Computed values

Crystal & Case & Theory & Remark & Result \\
\hline
a-SiO$_2$ with a surface OH coverage of 4.1 per nm² & reaction O-H* + CCTBA → O-Co2(CO)6(C6H10·H)* (CCTBA = dicobalt hexacarbonyl tert-butylacetylene), cell footprint 1.45 nm² & rev-vdW-DF2//r²SCAN+rVV10 & r2SCAN+rVV10 missed its lab check on barriers; one patch of a glass that a learned potential made; the adsorbed and transition states count from slightly different forms of the surface; the reference surface relaxed to a lower form; the slab has a lower form & activation barrier (from the adsorbed state) 1.36 eV \\
Si(111) with one H bonded to every outermost Si atom & etch step (*Si)SiH2Cl + HF(g) → *SiH + SiH2ClF(g) (HF breaking the last Si-Si back bond), simulation cell with a 1.15 nm² cross-section parallel to the surface & HSE06-D3(BJ)//r²SCAN+rVV10 & r2SCAN+rVV10 missed its lab check on barriers & activation barrier (from the adsorbed state) 1.66 eV; transition-state energy (relative to the separated reactants) 1.43 eV; reverse barrier (from the adsorbed products) 2.47 eV \\